PET-MAD-S 1.6 (machine-learned potential) run on K2Sn4Se5S3 (P1) finished: volume = 32 Å³/atom
r²SCAN run on HgCdMg2Se4 (Cm) finished: volume = 28 Å³/atom